Computed values

Within r²SCAN+rVV10, initially bare NiAl(110), after adsorbing 13.0 I per nm² (0.92 nm² cell) (remark: a rebuilt layer, which a real surface needn't reach; from a provisional projection) is found to have a mean I-Ni ICOHP (added I bonded to 1 Al and 1 Ni) of -1.28 eV, a mean I-Ni bond order ICOBI (added I bonded to 1 Al and 1 Ni) of 0.30, a mean I-Al ICOHP (added I bonded to 1 Al and 1 Ni) of -4.46 eV and a mean I-Al bond order ICOBI (added I bonded to 1 Al and 1 Ni) of 0.73.